1. copper dialuminide (space group I4/mcm), substrate-free layer, 1.1 nm thick, parallel to the (100) plane, [001] transport at 300 K, 11-atomic-layer slab with two Al-terminated surfaces, each cleaved 1.09 Å above the underlying Al layer, top side carrying an ordered F adlayer of 3.5 × 10¹⁴ atoms/cm²: r2SCAN (remark: not checked against measurements; partly reconstructed from the ideal cut) width-normalised ballistic conductance for a chemical potential shift of -0.2 eV 12.4 G₀/nm, width-normalised ballistic conductance for a chemical potential shift of -0.1 eV 12.4 G₀/nm, width-normalised ballistic conductance for a chemical potential shift of +0.1 eV 10.9 G₀/nm, width-normalised ballistic conductance for a chemical potential shift of +0.2 eV 10.5 G₀/nm
2. an O vacancy with added 2 H near the interface of amorphous La2O3 on amorphous HfO2, 0.5 Å into the amorphous HfO2 from interface 1: HSE06 (remark: one site in one model; the passivant doesn't stay bonded at the defect; includes a wider rearrangement of the stack; its depth differs with its charge; this method missed its lab check) trap energy E_T − E_V for the +4/+2 transition, with respect to the a-La2O3 valence band 2.31 eV
3. β-gallium oxide (space group C2/m), substitutional Zr on the Ga site next to substitutional Ca on the Ga site, charge +1, spin 1/2, on the Ga site with 6 O at a mean 2.00 Å and the Ga site with 6 O at a mean 2.00 Å, about C1 symmetry, nucleus: Ga with 6 O at 1.94 to 2.08 Å, 4.35 Å from the atom with the most spin: HSE06 ⁶⁹Ga quadrupolar coupling constant C_Q 12.0 MHz, EFG asymmetry parameter η 0.27, N↑ − N↓ in the atom's Voronoi cell 0.000 electrons, integrated d spin density inside the atomic PAW sphere 0.001 electrons
4. bare iridium (111) substrate, band of the Ir-C stretch of CH3 bonded to Ir (one mode per cell) at the reacting site after the step Pt(MeCp)Me3 → Pt(MeCp)Me2* + Me*, 1.0 nm² per periodic cell: PBEsol (remark: not checked against measurements; other bonds also changed, which the equation doesn't show; the product may have lower forms) absolute IR intensity A per cell (E-field perpendicular to the surface) 0.0 km/mol
5. gaseous InF3(CO), name: carbonyltrifluoroindium: binary-encounter-Bethe (BEB) theory on G0W0 levels//ωB97X-D3(BJ) (remark: not checked against measurements) electron energy at the peak of the ionisation cross section 112 eV
6. hydroxylated (0001) surface of α-Al2O3 with OH coverages of 5.1 nm⁻² (terminal) and 5.1 nm⁻² (bridging), reacted NH3 (turned into NH4 (with H from the slab, with no bond to the surface)), adsorbate coverage of 0.73 per nm²: r2SCAN on r2SCAN+rVV10 geometries (remark: other products may be lower) ΔE_vac relative to the adsorbate-free surface -0.84 eV
7. 4H-SiC(0001) slab whose top Si atoms each carry one H, after adsorbing 12.2 H per nm², reaction H(g) → H(surface), 0.98 nm² slab cell: RPBE//r2SCAN+rVV10 (remark: r2SCAN+rVV10 missed its lab check on metals; a rebuilt layer, which a real surface needn't reach; on the hexagonally stacked one of this polytype's two terraces) cumulative average reaction energy up to this coverage, starting from zero -2.13 eV
8. monoclinic HfO2 (space group P21/c), Sn on Hf's site next to interstitial N, charge 0, spin 1/2, about C1 symmetry, nucleus: N with 1 O at 1.32 Å, 1 Sn at 2.09 Å and 2 Hf at 2.25 to 2.41 Å, part of the defect and with the most spin: r2SCAN on HSE06 geometries N↑ − N↓ in the atom's Voronoi cell 0.529 electrons
9. surface reaction Al(CH3)2Cl2* + RuCl3* ⟶ Ru(CH3)Cl3* + Al(CH3)Cl2* on the Al/Ru-terminated RuAl(110) slab: harmonic transition-state theory on RPBE//rev-vdW-DF2 (remark: close to its periodic image, so may depend on the cell's size; only an estimate, as no saddle converged) common logarithm of the rate constant of the back reaction in s⁻¹ per site, at 300 °C and unit coverages 1.0
10. unsupported 6-cation-layer Hf0.5Zr0.5O2 (101) slab cleaved from the tetragonal P42/nmc phase, indexed on a 3.6 × 3.6 × 5.2 Å cell, Hf and Zr in alternate planes, with 2 H2O taken up on each face, doped with 1 Si for Hf per 45 Å² cell, dopants in the second cation layer at the face with the higher vacuum level before doping: r2SCAN+rVV10 (remark: not checked against measurements; sensitive to the arrangement of H) layer-resolved mean bond-vector change on doping, cation layer 1 from the higher-E_vac face of the pristine film 0.21 angstrom, layer-resolved mean bond-vector change on doping, cation layer 2 from the higher-E_vac face of the pristine film 0.30 angstrom, layer-resolved mean bond-vector change on doping, cation layer 3 from the higher-E_vac face of the pristine film 0.15 angstrom, layer-resolved mean bond-vector change on doping, cation layer 4 from the higher-E_vac face of the pristine film 0.05 angstrom, layer-resolved mean bond-vector change on doping, cation layer 5 from the higher-E_vac face of the pristine film 0.02 angstrom, layer-resolved mean bond-vector change on doping, cation layer 6 from the higher-E_vac face of the pristine film 0.01 angstrom
11. amorphous indium-gallium oxide (1:1 In:Ga), Ga atom (bonded to 4 O; 3.70 Å from the defect) at an O vacancy (charge 0; the missing O was bonded to 3 Ga; nearest metals Ga at 1.4 Å, Ga at 1.9 Å, Ga at 2.3 Å, In at 3.4 Å and Ga at 3.7 Å): r2SCAN (remark: not checked against measurements; a learned potential made the glass; with the core hole its sign may differ) initial-state Ga 1s binding energy relative to the average for gallium in the defect-free film -0.16 eV, Ga 1s binding energy shift in the initial-state approximation, relative to the same atom without the defect -0.02 eV
12. amorphous mixed oxide of indium, gallium and zinc in the atomic proportions 3:1:2, In atom (bonded to 6 O; 3.68 Å from the defect) at interstitial H (charge -1; as a hydroxyl; nearest metals Ga at 2.3 Å, Zn at 2.6 Å, In at 2.7 Å, Ga at 2.8 Å and In at 2.8 Å): HSE06 on r2SCAN geometries (remark: such values missed their lab check, which had only other elements; a learned potential made the glass; it may ionize in a larger cell; metals trap two of the electrons, and in HSE06 such forms are almost never as stable as charge +1; the sign means little, as η is near 1) ¹¹⁵In quadrupolar coupling constant C_Q -187 MHz
13. the reaction Co(acac)2* → Co(acac)* + acac* on Co/Si-terminated CoSi(100) precovered with 10.2 H per nm², 1.56 nm² cell, acac: acetylacetonate: RPBE//rev-vdW-DF2 (remark: DFT didn't follow the whole path; the reactant is unbound in this method, so this means little) activation energy from the adsorbed reactant 1.27 eV
14. H2O adsorbed on the O-precovered (13.0 nm⁻²), Ni/Si-terminated NiSi(111) surface, slab cell with a surface area of 1.16 nm²: rev-vdW-DF2 (remark: the surface itself rearranges; the layer rearranges into a lower form than its reference; the layer has a lower arrangement that the search missed; may include a further rebuilding of the surface) net atoms-in-molecules (AIM) charge of the adsorbate -0.04 e, adsorption-induced work function change -0.40 eV, wavenumber of the stiffest harmonic adsorbate mode 2833 cm-1
15. GaAlAs2 (P-4m2) with a substitutional Se concentration of 6.8×10²⁰/cm³ (3.12% of As lattice sites), ordered alloy, neutral dopants in a periodic supercell, undoped r2SCAN lattice parameters, without SOC: HSE06 on r2SCAN geometries (remark: not checked against measurements) change in VBM energy due to doping, with the host atom cores as reference -0.068 eV, VBM spectral weight 98 %, fraction of the valence band edge state on selenium 1.5 %, energy shift of the bottom of the conduction band on doping, with the cores of the host atoms lined up -0.088 eV, unfolded weight at the conduction band edge E_c 95 %, projection of the CBM state onto Se 2.2 %
16. bixbyite yttrium oxide, substitutional Sb on the Y site, charge +1, spin 1/2, on the Y site with 6 O at a mean 2.28 Å, about C3 symmetry, nucleus: Y with 6 O at 2.24 to 2.33 Å, 4.01 Å from the atom with the most spin, mean of 3 alike: HSE06 (remark: this charge is never the stable one; the isotropic part lacks core polarization) isotropic hyperfine constant a of yttrium-89 -2.24 MHz, A_dip(⁸⁹Y) (A∥ = A_iso + 2A_dip) -0.31 MHz
17. bare Ru(0001), O atom (bonded to C and Ti) of intact adsorbed Ti(OiPr)4, coverage 0.63 per nm²: r2SCAN ΔSCF on r2SCAN+rVV10 geometries (remark: its lab check passed, but had no case like this; a charge-transfer final state, so the main line may lie higher) O 1s binding energy (referenced to the Fermi level, calibrated to one measured line) 531.34 eV
18. ordered GeSe0.75S0.25 (space group P-1), substitutional Sb on the Ge site, ordered alloy, Wyckoff position 2i, coordination 1 S + 2 Se, d_avg = 2.53 Å, Δμ = 0 relative to the pure elements: rev-vdW-DF2 with HSE06 band edges (remark: not checked against measurements) formation energy (E_F = E_g/2) 0.58 eV, favoured charge state with the Fermi energy at the middle of the band gap 1 e
19. Al3Zr (space group Pm-3m), interstitial O next to a vacancy of Zr: r2SCAN (remark: not checked against measurements) formation energy above that of the most favorable O site, at the Al-rich extreme where the formation energy of a native defect falls to zero 0.00 eV, formation energy above that of the most favorable O site, at the Zr-rich extreme where the formation energy of a native defect falls to zero 0.99 eV, E_f − E_f,min for O sites at mid-range chemical potentials 0.31 eV
20. CH3CH(CH2)CH3 adlayer on the Al-terminated Ni2Al3 (10-11) facet, slab cell with a surface area of 1.21 nm²: rev-vdW-DF2 (remark: not checked against measurements; the surface itself rearranges; a forced packing, past saturation) average formation energy per adsorbate with respect to CH4 and H2 gases, 7.4 adsorbates/nm² 3.85 eV
21. InP(110), clean surface, band of the Hf-P stretch of P bonded to Hf and three In (mixed with the symmetric Hf-Cl stretch of Cl bonded to Hf and In; motion of the slab's own bonds; one mode per cell) at the reacting site after the step HfCl4 → HfCl3* + Cl*, 1.5 nm² per periodic cell: rev-vdW-DF2 (remark: the product may have lower forms) mean length of the bonds involved in the stretch 2.488 angstrom
22. Se-substituted N dangling bond with two Si back-bonds near the Si3N4/polar GaN interfaces, 5.4 Å into amorphous Si3N4 from interface 1 (Ga face, (0001), of GaN): TASK (remark: one site in one model; shallow levels aren't counted; the defect moves or rebonds away from this site) stable defect charge at E_F − E_V = 0, with E_V that of GaN 2 e, charge state with the lowest formation energy for E_F at the CBM of GaN 0.00 e
23. perovskite-phase SrZrO3 with Zn occupying 1 of the Zr sites and La occupying 2 of the Sr sites in 8 formula units, most favorable arrangement found, cell and ions relaxed, space group P1, referred to pseudo-cubic axes a ≤ b ≤ c: PBEsol (remark: not checked against measurements) lattice parameter a 4.070 angstrom, unit-cell dimension b 4.080 angstrom, lattice parameter c 4.081 angstrom, volume per f.u. 67.76 Å3, avg. ∠M–X–M (X = anion linking MX₆ octahedra) 152.8 °, maximum angular distortion of the unit cell from 90° 0.9 °
24. amorphous gallium-zinc oxide (2:1 Ga:Zn), O atom (bonded to 2 Ga and 1 Zn; 3.83 Å from the defect) at interstitial H (charge -1; as a hydroxyl; nearest metals Ga at 2.4 Å, Ga at 2.6 Å, Ga at 2.9 Å, Zn at 3.0 Å and Ga at 3.1 Å): HSE06 on r2SCAN geometries (remark: such values missed their lab check; a learned potential made the glass; metals trap two of the electrons) NQCC C_Q for ¹⁷O 5.74 MHz
25. wurtzite gallium nitride (space group P63mc), Ga vacancy next to substitutional Mn on the Ga site, ground-state configuration in each charge state: DD-r2SCAN (remark: the spin is unsure; not checked against measurements) lowest principal elastic dipole moment at charge +1 and E_F = E_v (positive sign: defect expands the lattice) -2.0 eV, elastic dipole tensor, middle principal component, q = +1, E_F at VBM, positive if the defect expands the lattice 1.5 eV, maximum eigenvalue of the elastic dipole tensor P_ij for q = +1 and E_F = E_VBM (positive = expansive) 5.9 eV
26. interstitial H near the interface of HfO2 on Ga-terminated GaAs(001), 0.1 Å into the GaAs from interface 2, the lower cation-terminated (001) face of GaAs against HfO2, bonded to 1 O at charge +1, bonded to 1 Ga + 1 Hf at charge -1: HSE06 (remark: one site in one model; a metastable level; the H stays a proton, with its electrons on the stack's own atoms; this method missed its lab check) thermodynamic charge transition level ε(+1/0) referenced to the GaAs valence band maximum 1.18 eV, trap depth below the GaAs conduction band edge, +1/0 transition 0.07 eV, trap energy E_T − E_V for the +1/0 transition, with respect to the a-HfO2 valence band 3.38 eV, (+1/0) charge transition level below the CBM of amorphous HfO2 2.17 eV, thermodynamic charge transition level ε(0/-1) referenced to the GaAs valence band maximum 0.90 eV, trap depth below the GaAs conduction band edge, 0/-1 transition 0.34 eV
27. amorphous In-Ga-Zn oxide (In:Ga:Zn = 1:1:4), O atom (bonded to 2 In and 2 Zn; 2.62 Å from the defect) at an O vacancy holding one H (charge -1; as H on metal; the missing O was bonded to 1 In and 2 Zn; nearest metals Zn at 1.6 Å, Zn at 1.8 Å, In at 1.8 Å, In at 2.8 Å and Zn at 2.8 Å): r2SCAN (remark: such values missed their lab check; a learned potential made the glass; metals trap two of the electrons, and in HSE06 such forms are almost never as stable as charge +1) NQCC C_Q for ¹⁷O -2.21 MHz, EFG asymmetry parameter η 0.82
28. gaseous MgMe, name: methylmagnesium: binary-encounter-Bethe (BEB) theory on G0W0 levels//ωB97X-D3(BJ) (remark: not checked against measurements) total ionization cross section at an incident electron energy of 50 eV 7.41 Å², total ionization cross section at an incident electron energy of 70 eV 7.18 Å², total ionization cross section at an incident electron energy of 100 eV 6.51 Å², total ionization cross section at an incident electron energy of 200 eV 4.70 Å², total ionization cross section at an incident electron energy of 500 eV 2.58 Å², total ionization cross section at an incident electron energy of 1000 eV 1.52 Å²
29. Ge(110):H (1 ML H on the top Ge atoms) after adsorption of 26.5 O per nm², 1.36 nm² slab cell: rev-vdW-DF2//r2SCAN+rVV10 (remark: a rebuilt layer, which a real surface needn't reach; r2SCAN+rVV10 missed its lab check on level shifts) change in the vacuum level from the unmodified surface, with potentials aligned deep in the slab 1.50 eV
30. rhombohedral lanthanum aluminate (space group R-3c), substitutional Sn on the Al site, overall spin moment 1 μB when the defect charge is 0, 0 μB when it is -1: HISS (remark: one charge is never the lowest (negative U); from an extrapolated curve; such barriers missed their lab check, and real ones can be far lower) ΔE_b for e⁻ capture (Marcus), initial charge state 0 0.11 eV, nonradiative hole capture barrier in the Marcus approximation, charge state -1 before capture 2.47 eV
31. Zn2SnO4 (P4122) with 6.25% of the O sites occupied by F (3.1×10²¹ cm⁻³), ordered neutral dopants, site coordinated by 3 Zn + 1 Sn, undoped-host r2SCAN lattice, point symmetry 1, no SOC: LAK on r2SCAN geometries (remark: not checked against measurements; another form is close in energy, and other methods may prefer it; the Fermi level is uncertain) electron Fermi energy referenced to the conduction band edge 1.829 eV
32. the reaction HCOOH* → HCO* + OH* on Mo(110) precovered with 10.7 CO per nm², 1.12 nm² cell: optB88-vdW//rev-vdW-DF2 (remark: the same calculation in rev-vdW-DF2 missed its lab check on clean surfaces' barriers; the barrier may be too high, as the path starts above the reactants' lowest state; any barrier to entering the layer is left out) apparent activation barrier, referenced to the gas-phase reactant 0.14 eV